Computed values

| Crystal | Symmetry | Case | Theory | Remark | Defect formation energy [eV] |
|---|---|---|---|---|---|
| cubic Mo$_{5}$Ta$_{3}$ | Im$\bar{3}$m, #229 | $\mathrm{Va_{Ta}}^{0}$ defect, 32-atom cell, Ta-rich | r2SCAN | - | 4.99 |
| Ni3C | P6322 | neutral C interstitial, 24-atom cell, Ni-rich | PBEsol | - | 1.00 |
| hexagonal Y$_{8}$Te | P$\bar{6}$2m, #189 | $\mathrm{Te_{i}}^{0}$ defect, 27-atom cell, Y-rich | PBEsol | - | 1.97 |
| monoclinic CrMgP$_{2}$O$_{7}$ | C2, #5 | $\mathrm{Va_{O}}^{0}$ defect (site 4 of 4), 33-atom cell, from the pure elements | WC | doubtful: it includes the strain energy of another functional's geometry | 4.08 |
| MgYSc4Se8 | R3m | neutral Se vacancy (next to 4 Sc), 28-atom cell, from the pure elements | optB88-vdW | doubtful: it includes the strain energy of another functional's geometry | 4.49 |
| Sr3Pt4Al4 | I-42m | neutral Pt interstitial, 33-atom cell, from the pure elements | GAM | doubtful: it includes the strain energy of another functional's geometry | 0.99 |
| tetragonal PdK$_{3}$H$_{5}$ | P4/mbm, #127 | $\mathrm{Va_{H}}^{0}$ defect (1-fold site), 36-atom cell, from the pure elements | PBEsol | - | 1.32 |
| orthorhombic Ti$_{3}$TaC$_{4}$ | Cmmm, #65 | $\mathrm{C_{i}}^{0}$ defect, 32-atom cell, from the pure elements | r2SCAN+D3(BJ)-ATM+SOC | doubtful: it includes the strain energy of another functional's geometry | 4.19 |
| Ga6As5Sb | P3m1 | neutral As vacancy (site 2 of 5), 36-atom cell, from the pure elements | r2SCAN | - | 3.57 |
| tetragonal Ga$_{2}$ZnIr$_{4}$Fe | P4/mmm, #123 | $\mathrm{Ir_{Ga}}^{0}$ defect (site 1 of 2), 32-atom cell, from the pure elements | r2SCAN | - | 2.44 |
| monoclinic Pd$_{2}$SrS$_{4}$ | P2$_{1}$/m, #11 | $\mathrm{Va_{Sr}}^{0}$ defect, 28-atom cell, from the pure elements | r2SCAN | - | 6.37 |
| tetragonal AlPt$_{4}$Mg$_{2}$Si$_{3}$ | P$\bar{4}$m2, #115 | $\mathrm{Si_{Mg}}^{0}$ defect, 40-atom cell, from the pure elements | PBEsol | - | 2.06 |
| tetragonal CdBa$_{2}$H$_{6}$ | I4/mmm, #139 | $\mathrm{Cd_{Ba}}^{0}$ defect, 36-atom cell, from the pure elements | mBEEF | doubtful: it includes the strain energy of another functional's geometry | 2.80 |
| tetragonal MoV$_{2}$Nb | P4/mmm, #123 | $\mathrm{Va_{Mo}}^{0}$ defect, 32-atom cell, from the pure elements | PET-OMat-S (machine-learned potential) | - | 3.27 |
| KRuTeO6 | P312 | neutral O vacancy, 27-atom cell, from the pure elements | r2SCAN+D3(BJ) | not the ground state; doubtful: it includes the strain energy of another functional's geometry | 2.40 |
| ZrPtSi | P63mc | neutral Si vacancy, 36-atom cell, from the pure elements | TM | doubtful: it includes the strain energy of another functional's geometry | 3.42 |